{"compound": "MoCl₅ on the (321) surface of molybdenum precovered with 7.2 chlorine atoms per nm²", "system": "periodic surface cell of 1.11 square nanometres", "method": "rev-vdW-DF2", "remark": "the layer rearranges into a higher form than its reference, and a lower one may exist", "shortest bond from adsorbate Mo to surface Mo [Å]": 2.78, "shortest bond from adsorbate Cl to surface Mo [Å]": 2.45, "longest Mo-Cl bond length within the adsorbate [Å]": 2.63}